First-principles data

Task: estimate the DFT-r2SCAN result for monoclinic CsRb$_2$Ir$_3$Se$_6$ in Cm (remark: without LO-TO splitting).
Answer: highest zone-center phonon frequency 220 cm⁻¹

Task: estimate the DFT-PBEsol result for Ba2H3Br in P-3m1.
Answer: lowest optical phonon at the zone centre (negative if imaginary) 70.66 cm⁻¹, mean electronic relative permittivity 4.566 and long-wavelength refractive index (mean over directions) 2.137

Task: estimate the DFT-PBEsol result for hexagonal AgCu$_6$Ge in P-6m2.
Answer: formation energy 0.02 eV per atom

Task: estimate the DFT-HSE06 result for Cs5F4Cl in C2/m (+1.12% shear strain between [100] and [010]).
Answer: calculated smallest direct gap 6.539 eV

Q: What does G0W0+BSE give for trigonal RbMgAsCl$_6$ in P312?
A: The binding energy of the lowest direct exciton is 1.199 eV, the energy of the lowest bright exciton is 4.574 eV and the refractive index at 589 nm with excitons is 1.879.

Q: What does PET-MAD-S 1.6 (machine-learned potential) give for rhombohedral Zn$_4$S$_2$SeTe in R3m?
A: The volume is 22.5 Å³ per atom.

Task: estimate the DFT-HSE06 result for hexagonal Ir$_2$B in P6$_3$/mmc.
Answer: density of states within about 0.2 eV of the Fermi level 0.489 states/eV per atom

Q: What does PET-MAD-S 1.6+D3(BJ) (machine-learned potential) give for trigonal MoBr$_6$ in P-31m (at 3 GPa) (remark: without LO-TO splitting)?
A: The highest zone-center phonon frequency is 252 cm⁻¹.